## KRuF6 [P312]
DFT-PBEsol results
bulk modulus B0: 11 GPa

## Hf₂V₃Rh [R3̄m]
SevenNet-l3i5 (machine-learned potential) results
bulk modulus B0: 169 GPa

## BeZn2STe2 [P63mc]
PET-OMat-S+D3(BJ) (machine-learned potential) results
bulk modulus B0: 58 GPa

## Sn₂Ge₇Si₃ [P3m1]
PET-OMat-S (machine-learned potential) results
bulk modulus B0: 56 GPa

## Ga₂InN₂As [P3m1]
DFT-PBEsol results
bulk modulus B0: 109 GPa

## BaSrGa [F4̄3m]
PET-MAD-S 1.6 (machine-learned potential) results
bulk modulus B0: 16 GPa

## In₃P₂Sb [P3m1]
PET-OMAD-S (machine-learned potential) results
bulk modulus B0: 54 GPa

## ordered Ca₀.₇₅Sr₀.₂₅O [Cmmm]
rigid-ion Morse (force field) results
bulk modulus B0: 106 GPa

## Cs2MoCl5 [P4/mmm]
HISS results
remark: not the ground state
bulk modulus B0: 12 GPa

## ordered SrI₀.₅Br₁.₅ [P4̄m2]
MACE-MPA-0 (machine-learned potential) results
bulk modulus B0: 27 GPa

## PbGaAlO₄ [P4/nbm]
MACE-MPA-0 (machine-learned potential) results
bulk modulus B0: 64 GPa

## BaAl2Te4 [I422]
PET-OMAD-S (machine-learned potential) results
bulk modulus B0: 24 GPa

## In3GaSb2As2 [Cm]
SevenNet-l3i5 (machine-learned potential) results
bulk modulus B0: 42 GPa

## ordered Mg₀.₇₅Cd₀.₂₅O [Pmm2]
MACE-MPA-0 (machine-learned potential) results
bulk modulus B0: 108 GPa

## A15 W
DFT-r2SCAN results
bulk modulus B0: 318 GPa
observed: W (Im-3m): bulk modulus 323.2 GPa (300 K)

## RuNi₂Si₃ [P4/mmm]
MACE-MPA-0 (machine-learned potential) results
bulk modulus B0: 218 GPa

## Cs₄Na₂Li₂TeSe₃ [Fmm2]
DFT-PBEsol results
bulk modulus B0: 19 GPa

## Mg5TaO6 [C2/m]
MACE-MPA-0 (machine-learned potential) results
bulk modulus B0: 198 GPa

## La₂ZnGa₃Al₄ [P4̄m2]
DFT-PBEsol results
bulk modulus B0: 78 GPa

## MgAs₂ [I4₁22]
SevenNet-0 (machine-learned potential) results
bulk modulus B0: 30 GPa

## Sn5CdSe6 [C2/m]
DFT-PBEsol results
bulk modulus B0: 56 GPa

## MgBeGe2As4 [I-4]
PET-OMAD-S (machine-learned potential) results
bulk modulus B0: 61 GPa

## HgMg4Se4Te [Imm2]
PET-OMAD-S (machine-learned potential) results
bulk modulus B0: 44 GPa

## La2LiZnSi2 [P-6m2]
DFT-PBEsol results
bulk modulus B0: 70 GPa

## RbAu3Si [R3m]
PET-OMat-S (machine-learned potential) results
bulk modulus B0: 59 GPa

## InGeO₃ [P3̄1m]
PET-MAD-S 1.6+D3(BJ) (machine-learned potential) results
bulk modulus B0: 109 GPa

## AgS₂ [Pa3̄]
PET-OMAD-S (machine-learned potential) results
bulk modulus B0: 68 GPa

## CaNbB₄ [P6/mmm]
SevenNet-0 (machine-learned potential) results
bulk modulus B0: 222 GPa

## HfPdCuIn [F4̄3m]
DFT-r2SCAN results
bulk modulus B0: 152 GPa

## LaIr3Pt2 [P6/mmm]
DFT-HSE06 results
bulk modulus B0: 230 GPa

## Ti4NbCu3 [P4/mmm]
DFT-r2SCAN results
remark: doubtful
bulk modulus B0: 134 GPa

## BaGa2O4 [C2]
DFT-PBEsol results
bulk modulus B0: 72 GPa